| compound | space group | method | remark | result |
|---|---|---|---|---|
| Al₁₅Ge₁₆VO₄₈ | P312, no. 149 | r2SCAN | the magnetic order is undecided | magnetic moment 0.03 Bohr magnetons per atom |
| BaGa₂As₂ | P2₁/c, no. 14 | r2SCAN | - | calculated band-gap energy 1.46 eV |